compound, symmetry, case, theory, remark, result
CrFe₃Se₄, #215, -, LDA, doubtful, density of states within about 0.2 eV of the Fermi level 1.189 states/eV per atom; spin polarisation near the Fermi level -73.61 %; largest spin moment on one atom 2.625 μB
Co₄PdSi₅, #83, -, SOGGA, -, density of states within about 0.2 eV of the Fermi level 0.596 states/eV per atom; spin polarisation near the Fermi level -0.78 %; largest spin moment on one atom 0.240 μB
Mo₄Co₃Ir, #25, at 4 GPa, SCAN+rVV10, -, density of states within about 0.2 eV of the Fermi level 0.864 states/eV per atom
GaAlNSb, P3m1, -, HSE06, -, density of states within about 0.2 eV of the Fermi level 0.275 states/eV per atom; mean Fermi velocity 5.361 10⁵ m/s
TiAu₃, #221, -, BLYP, -, density of states within about 0.2 eV of the Fermi level 2.227 states/eV per atom; mean Fermi velocity 1.655 10⁵ m/s; largest spin moment on one atom 0.000 μB
Ti₂Fe₂Ir₂SnAl, #115, -1% uniaxial strain along [110], r2SCAN, -, "density of states within about 0.2 eV of the Fermi level 0.295 states/eV per atom; spin polarisation near the Fermi level 82.90 %; largest spin moment on one atom 0.971 μB; energy relative to the unstrained cell 0.421 meV/atom; uniaxial stress, positive in tension -1.473 GPa"
TiRu₅Al₄, #123, at 5 GPa, LDA, -, density of states within about 0.2 eV of the Fermi level 0.751 states/eV per atom
NbSe, P-6m2, -, LDA (VWN), -, density of states within about 0.2 eV of the Fermi level 0.705 states/eV per atom; mean Fermi velocity 4.921 10⁵ m/s
Ru₃Ni₃Ge₂Si₂, #8, -0.5% biaxial strain in the (010) plane, r2SCAN, -, "density of states within about 0.2 eV of the Fermi level 0.654 states/eV per atom; energy relative to the unstrained cell 0.488 meV/atom; mean in-plane stress, positive in tension -1.133 GPa"
Ru₅Ir, #123, -, PBEsol, -, density of states within about 0.2 eV of the Fermi level 0.977 states/eV per atom
IrCu₆, #166, -, LDA, -, density of states within about 0.2 eV of the Fermi level 0.397 states/eV per atom
ordered Ge₀.₉Sn₀.₁, #82, +1.6% biaxial strain in the (001) plane, optPBE-vdW, -, "density of states within about 0.2 eV of the Fermi level 0.040 states/eV per atom; energy relative to the unstrained cell 3.687 meV/atom; mean in-plane stress, positive in tension 1.519 GPa"
La3Ag3Si2Ge, P-62m, on the lattice of Gd3Ag3Si2Ge, HSE06, -, density of states within about 0.2 eV of the Fermi level 0.115 states/eV per atom
Pt₃Te₂, #155, -, PBEsol, -, density of states within about 0.2 eV of the Fermi level 0.311 states/eV per atom
TiNi₂Ga, #123, "+1.6% biaxial strain in the (001) plane, other dimensions held", r2SCAN, -, "density of states within about 0.2 eV of the Fermi level 0.759 states/eV per atom; mean Fermi velocity 2.687 10⁵ m/s; energy relative to the unstrained cell 7.243 meV/atom; mean in-plane stress, positive in tension 5.505 GPa"
Ti6IrCo, I4/mmm, -, PBEsol, -, density of states within about 0.2 eV of the Fermi level 1.211 states/eV per atom; spin polarisation near the Fermi level -1.25 %; largest spin moment on one atom 0.679 μB
Ti2ZnGa, P4/mmm, +3.6% biaxial strain in the (001) plane, LDA, -, density of states within about 0.2 eV of the Fermi level 0.885 states/eV per atom; mean Fermi velocity 2.370 10⁵ m/s
VMnGaC, #186, -, PBEsol, -, density of states within about 0.2 eV of the Fermi level 0.684 states/eV per atom; spin polarisation near the Fermi level 17.80 %; largest spin moment on one atom 1.629 μB; magnetocrystalline anisotropy (positive for an easy axis) -0.031 meV/atom; magnetocrystalline anisotropy per volume (positive for an easy axis) -0.437 MJ/m³; orbital moment of the most magnetic element 0.006 μB
Zr₃TiSe, #221, -, HSE06, -, density of states within about 0.2 eV of the Fermi level 0.508 states/eV per atom
FeNiF₆, #148, -, LDA, "doubtful: the cells may be in different spin or electronic states, so their differences needn't come from the stated change", density of states within about 0.2 eV of the Fermi level 0.406 states/eV per atom; spin polarisation near the Fermi level 2.03 %
ZrSeTe, #156, -2.4% biaxial strain in the (0001) plane, optB88-vdW, -, density of states within about 0.2 eV of the Fermi level 0.260 states/eV per atom
AuAg₆, #166, at 7.5 GPa, OFR2, -, density of states within about 0.2 eV of the Fermi level 0.264 states/eV per atom
Ta₃Fe, #223, -, LDA (VWN), -, density of states within about 0.2 eV of the Fermi level 0.750 states/eV per atom
PdPtB, #10, "+2.25% biaxial strain in the (001) plane, other dimensions held", BLYP, -, density of states within about 0.2 eV of the Fermi level 0.295 states/eV per atom
Fe₇Ni₃, #12, "+2% uniaxial strain along [001], other dimensions held", r2SCAN, -, density of states within about 0.2 eV of the Fermi level 0.753 states/eV per atom; spin polarisation near the Fermi level -66.37 %; largest spin moment on one atom 2.824 μB
Nb₂MoTe₆, #12, +1% biaxial strain in the (100) plane, rev-vdW-DF2, doubtful, density of states within about 0.2 eV of the Fermi level 0.357 states/eV per atom
SrLa₂TaO₆, #148, -, r2SCAN, -, density of states within about 0.2 eV of the Fermi level 0.475 states/eV per atom
YLuBi₂, #123, -, HSEsol, -, density of states within about 0.2 eV of the Fermi level 0.091 states/eV per atom
LaPdCuLi, R3m, -, HISS+SOC, -, density of states within about 0.2 eV of the Fermi level 0.381 states/eV per atom; mean Fermi velocity 5.563 10⁵ m/s
YSc2As3, I4/mmm, -, MS-B86bl, -, density of states within about 0.2 eV of the Fermi level 0.105 states/eV per atom
PbSiGe₂, #25, -0.75% biaxial strain in the (001) plane, PBEsol, -, "density of states within about 0.2 eV of the Fermi level 0.130 states/eV per atom; energy relative to the unstrained cell 0.845 meV/atom; mean in-plane stress, positive in tension -0.699 GPa"
HgAl₄P₄Te, #160, -, PBEsol, -, density of states within about 0.2 eV of the Fermi level 0.074 states/eV per atom